r²SCAN predicts that YVO4 in I41/amd (+1.5% shear strain between [001] and [100]) has a lowest zone-center optical phonon frequency (negative if imaginary) of 92.26 cm⁻¹.
PET-OMat-S (machine-learned potential) predicts that Al1 Au1 Sr2 in #160 has a compression modulus of 19 GPa.
PET-OMAD-S (machine-learned potential) gives C4 Hf3 Mo1 in #221 a volume of 11.6 A^3/atom.
r2SCAN+SOC gives W2Ru3Ir3 in Amm2 an enthalpy of formation of -0.28 eV atom⁻¹.
HSEsol gives ordered GaP0.2As0.6Sb0.2 in #44 (constrained to the Al5PAs3Sb lattice) a computed direct band gap of 1.001 eV.
HISS predicts that Mo2Si3C5 in R3m (-1% biaxial strain in the (0001) plane) has a computed bandgap of 0.00 eV.
PBEsol+U predicts that Ba1 Mg1 O1 S1 in #186 (remark: without LO-TO splitting) has a highest phonon wavenumber at q = 0 (without LO–TO splitting) of 631 cm⁻¹.
r²SCAN predicts that Au1 Pd2 Zn3 in #123 (ε_biax = +1.5% in the (001) plane) has a DOS within ~0.2 eV of EF of 0.308 states/eV per atom, a strain energy of 1.872 meV per atom and an average in-plane normal stress (+ tensile, − compressive) of 0.764 GPa.
GGA-PBEsol gives Au1 F6 Rb1 in #166 (remark: without LO-TO splitting) a highest phonon wavenumber at q = 0 (without LO–TO splitting) of 616 cm⁻¹.
HSE06 predicts that As1 Na3 Se4 in #217 has a computed bandgap of 1.65 eV.
LDA predicts that MgZn3Se3Te in Amm2 (-1.5% biaxial strain in the (001) plane) has a computed direct band gap of 1.056 eV.
r²SCAN predicts that B7 N1 Sb6 in #146 has an enthalpy of formation of 0.39 eV atom⁻¹.
r²SCAN gives Cr1 Ir1 Ta2 in #123 (pressure: 16 GPa) (remark: without LO-TO splitting) a highest phonon wavenumber at q = 0 (without LO–TO splitting) of 305 cm⁻¹.
PET-MAD-S 1.6 (machine-learned potential) gives ordered LaIn0.5Al0.5 in #123 (remark: doubtful: it relaxed to a cell whose proportions differ from the given one's by over 8%) an enthalpy of formation of -0.48 eV atom⁻¹.
HSE06 predicts that Ca1 O3 Sn1 in #12 has a computed bandgap of 4.01 eV. As measured, Ca1 O3 Sn1 (perovskite, Pnma) has an optical gap of 4.44 eV.
r²SCAN gives Fe3 Nb2 Sn2 in #160 a volumetric mass density of 9.032 g/cm^3, a mean nearest-neighbour distance of 2.578 Å, a cell length a of 4.264 Å, a unit-cell parameter c of 20.70 Å and an average first-shell bond length around the Fe site of 2.736 Å.
GGA-PBEsol predicts that C6 Hf1 Mo3 Ta2 in #123 has an enthalpy of formation of -0.35 eV atom⁻¹.
HSEsol gives Ca1 Mg2 S3 in #71 a computed direct band gap of 4.149 eV.
PBEsol+D3 predicts that F3 P1 S1 in #31 has a volume of 16.3 A^3/atom.
rev-vdW-DF2 predicts that Hf2 Ru3 Sn1 in #164 (remark: doubtful: the gap is so narrow that the bands may be inverted) has a conduction-band effective mass of 0.25 m_0.
r²SCAN predicts that Bi1 Lu1 O2 S1 in #156 has a conduction-band effective mass of 0.55 m_0.
r2SCAN+D3(BJ) gives RbScF2Cl2 in P4/mmm a volume of 22.9 A^3/atom.
r2SCAN+rVV10 gives PtPdCoNi3 in R3m a DOS within ~0.4 eV of EF of 1.070 states/eV per atom, a spin polarisation of the electronic states near the Fermi level of -75.98 % and a largest atomic spin magnetic moment of 2.153 Bohr magnetons.
r²SCAN gives Ga2 Sc1 Zr3 in #115 a phonon-limited in-plane resistivity ρab at room temperature of 48.66 μΩ·cm, an e-ph resistivity at room temperature (I ∥ c) of 82.45 μΩ·cm, an electron-phonon interaction constant lambda of 0.481 and a 300 K electron mean free path of 3.816 nm.